First-principles data

At the transition-state theory on optB88-vdW//r²SCAN+rVV10 level, H2 adsorbed on methylated amorphous SiO2 (a model of SiOCH), with 2.8 Si-CH3 and 1.4 OH per nm², carrying the product of O-H* + Ru(C6H6)(chd) → O-Ru(C6H6)(chd·H)* (1.45 nm² supercell) (remark: not checked against measurements; one patch of a glass that a learned potential made; the slab may have a lower form) shows a lg(k_des/s⁻¹), molecular desorption, T = 150 °C of 12.7, a lg(k_des/s⁻¹), molecular desorption, T = 250 °C of 12.8, a lg(k_des/s⁻¹), molecular desorption, T = 350 °C of 12.8 and a lg(k_des/s⁻¹), molecular desorption, T = 450 °C of 12.8.
At the PBEsol level, rs-Al₀.₆₇Sc₀.₃₃N with 4.17 cation% In (σ = 0, single SQS configuration, Al₃₀Sc₁₆In₂N₄₈) (remark: the same calculation in r2SCAN+rVV10 missed its lab check) shows an energy referenced to the wurtzite polymorph of 64.9 meV per formula unit.
At the HSE06 level, Sn substituting for Ga, with H added, near the a-Al₂O₃/a-InGa₃Zn₂O₈ interface (distance from interface 1 into the amorphous InGa₃Zn₂O₈: 2.2 Å) (remark: one site in one model; not checked against measurements) shows a binding energy relative to interstitial H 5.5 Å into amorphous InGa₃Zn₂O₈, bound positive, Fermi level at the amorphous InGa₃Zn₂O₈ valence band edge of -0.30 eV, a hydrogen binding energy with respect to interstitial H 5.5 Å into amorphous InGa₃Zn₂O₈ (positive = bound), Fermi level in the middle of the amorphous InGa₃Zn₂O₈ band gap of -0.30 eV and an EB, positive when bound, relative to interstitial H 5.5 Å deep in amorphous InGa₃Zn₂O₈, EF = E_CBM of amorphous InGa₃Zn₂O₈ of -0.30 eV.
At the r2SCAN level, an O atom (bonded to 2 In and 1 Ga; 2.98 Å from the defect) at an O vacancy holding one H (charge -1; as H on metal; the missing O was bonded to 1 In, 1 Ga and 1 Zn; nearest metals In at 1.5 Å, Ga at 1.6 Å, Ga at 2.6 Å, Ga at 3.5 Å and Ga at 3.6 Å) in InGaZnO₄ (amorphous) (remark: not checked against measurements; a learned potential made the glass; the structure isn't a minimum in HSE06; metals trap two of the electrons, and in HSE06 such forms are almost never as stable as charge +1; without the cell's charged background, about 0.2 eV higher per unit of positive charge; with the core hole its sign may differ) shows an initial-state O 1s core-level shift (CLS) from the mean O binding energy in the defect-free film of 0.01 eV and a defect-induced initial-state shift in the O 1s binding energy of the same atom of 0.07 eV.
At the transition-state theory on HSE06-D3(BJ)//r²SCAN+rVV10 level, tetrakis(dimethylamido)hafnium adsorbed on a full inhibitor layer of butyltrihydroxysilane (bound by Si(nBu)(OH)3 + NH2* → SiC4H11O3* + NH3; 3.4 per nm²), less one molecule per cell, on amorphous Si₃N₄ surface with 4.3 NH₂ nm⁻² and 4.3 NH nm⁻² (1.16 nm² supercell) (remark: not checked against measurements; one patch of a glass that a learned potential made; the reference layer relaxed to a lower form; the slab has a lower form; with estimated vibrations) shows a molecular desorption activation energy from the local Arrhenius slope at 250 °C of 1.16 eV, a lg(k_des/s⁻¹), molecular desorption, T = 150 °C of 5.3, a lg(k_des/s⁻¹), molecular desorption, T = 250 °C of 8.0 and a lg(k_des/s⁻¹), molecular desorption, T = 350 °C of 9.7.
At the one-shot HSE06 on r²SCAN+rVV10 orbitals and geometries level, a free-standing (001) slab of polar orthorhombic (Pca21) HfO₂ with 12 cation layers ([001] polar axis, 1×2 in-plane supercell, 1 extra O²⁻ on the positive surface and 1 missing from the negative surface per 52 Å²) (remark: this method missed its lab check; the k-mesh can miss a band edge) shows a bulk-referenced IP on the positive side of the polarization of 8.54 eV and a bulk-referenced ionization potential of the negatively polarized surface of 8.50 eV.
At the detailed balance with unit sticking on rev-vdW-DF2 level, Al(Me-amd)(C₂H₅)₂ on CoAl(110) terminated by both Al and Co (Me-amd: N,N'-dimethylacetamidinate) (remark: this method missed its lab check on binding energies) shows a lg(k_des/s⁻¹) at T = 200 °C of 1.2, a lg(k_des/s⁻¹) at T = 300 °C of 4.7 and a lg(k_des/s⁻¹) at T = 400 °C of 7.2.
According to transition-state theory on HSE06-D3(BJ)//r²SCAN+rVV10 with a ωB97M-V cluster correction, the etch step (*Ge)(*GeH)(*Si)Si(OH) + HF(g) + HF(g) → (*Ge)(*GeH)SiF(OH) + *SiH + HF(g) (HF breaking the Si-Si back bond, with a second HF as the proton's relay) on Si₀.₅Ge₀.₅(100) with each Si–Ge dimer capped by OH at Si and H at Ge, alternating sides along the row (attack on the 2.36 Å bond of Si, initial distances to O, Si, Ge and Ge of 1.66, 2.36, 2.40 and 2.47 Å respectively, 1.22 nm² slab cell) (remark: r2SCAN+rVV10 missed its lab check on barriers; one random arrangement of the alloy) has a log₁₀[k(25 °C)/s⁻¹] for reaction from the adsorbed complex of -14.4, a log₁₀[k(250 °C)/s⁻¹] for reaction from the adsorbed complex of -2.7 and a log₁₀[k(600 °C)/s⁻¹] for reaction from the adsorbed complex of 3.5.
According to transition-state theory on RPBE with r²SCAN+rVV10's prefactor, an isolated Ru adatom on Cu(110) under 3% biaxial tensile strain (remark: not checked against measurements; the adatom is metastable, as it's lower once it enters or rearranges the surface; the prefactor is assumed, and may be tenfold off) has a Γex per path for adatom exchange with a surface atom at 25 °C of 7.2e+06 s⁻¹, a Γex per path for adatom exchange with a surface atom at 100 °C of 9.3e+07 s⁻¹, a Γex per path for adatom exchange with a surface atom at 250 °C of 1.7e+09 s⁻¹ and a Γex per path for adatom exchange with a surface atom at 400 °C of 8.6e+09 s⁻¹.
According to PBEsol, NdGaO₃ with the perovskite structure (Pnma, cell relaxed at zero pressure, pseudocubic frame with a ≤ b ≤ c) (remark: not checked against measurements) has a ⟨B–X–B⟩ angle (B = octahedral cation, X = bridging anion) of 152.4 deg and a greatest deviation of any interaxial angle from 90° of 1.3 deg.
According to r²SCAN ΔSCF, the (C_{O} + V_{O}) complex in ordered Hf₀.₅Zr₀.₅O₂ in Pc (polar orthorhombic phase, Hf and Zr in alternate (001) planes, charge +2, on the O site with 2 Hf at 2.04 to 2.14 Å and 1 Zr at 2.17 Å and the O site with 2 Zr at 2.03 to 2.16 Å and 1 Hf at 2.13 Å, atom: C with 1 O at 1.57 Å, 1 Zr at 2.17 Å and 2 Hf at 2.17 to 2.32 Å, part of the defect) (remark: such values missed their lab check) has a C 1s XPS chemical shift vs. C on the O site (q = -2) of 3.17 eV, an initial-state contribution to the C 1s core-level shift relative to substitutional C on the O site in charge state -2 of 3.01 eV and a C 1s XPS shift due to final-state effects (referenced to carbon substituting for oxygen in the -2 charge state) of 0.16 eV.
According to LAK on r²SCAN geometries, an O atom (bonded to 1 In, 1 Ga and 2 Zn; 2.37 Å from the defect) at an O vacancy (charge 0; the missing O was bonded to 3 In and 1 Zn; nearest metals Zn at 1.6 Å, In at 1.9 Å, In at 2.5 Å, In at 2.9 Å and In at 3.1 Å) in amorphous indium gallium zinc oxide with an atomic ratio of In:Ga:Zn = 3:1:2 (remark: such values missed their lab check; a learned potential made the glass; it may ionize in a larger cell) has a C_Q(¹⁷O) of 2.49 MHz.
At the optB88-vdW//rev-vdW-DF2 level, the elementary step OOH* + * → O₂* + H* on Ir(111) (remark: not checked against measurements) shows a reaction energy for separately adsorbed reactants and products of -0.44 eV.
At the optB88-vdW//rev-vdW-DF2 level, SiH₂Cl₂ adsorbed on (111)-oriented NiSi with Ni/Si termination after predeposition of 2.6 Si atoms/nm² (surface cell area 1.16 nm²) (remark: the same calculation in rev-vdW-DF2 missed its lab check on clean surfaces) shows an Ead (negative = bound) of -0.49 eV and a change in adsorbate binding energy from the clean surface (positive = weakened, negative = strengthened) of -0.01 eV.
According to harmonic transition-state theory on optB88-vdW//rev-vdW-DF2, the reaction of adsorbed RhH with adsorbed H to give adsorbed Rh and adsorbed H₂ on the (111) surface of rhodium (remark: the same calculation in rev-vdW-DF2 missed its lab check on barriers) has a log10 of the forward rate constant in site⁻¹ s⁻¹ at 200 °C and unit coverages of 6.8, a log10 of the forward rate constant in site⁻¹ s⁻¹ at 300 °C and unit coverages of 8.1, a log10 of the forward rate constant in site⁻¹ s⁻¹ at 400 °C and unit coverages of 9.0 and a common logarithm of the rate constant of the back reaction in s⁻¹ per site, at 300 °C and unit coverages of 12.7.
According to ωB97M-V//r²SCAN+rVV10, the reaction Mg(acac)* + F* → Mg vacancy + MgF(acac)(g) at a top Mg atom (originally bonded to 5 F) on MgF2(110) (1.58 nm² cell) (remark: not checked against measurements) has a desorption energy (E_des) of the etch product of 5.50 eV.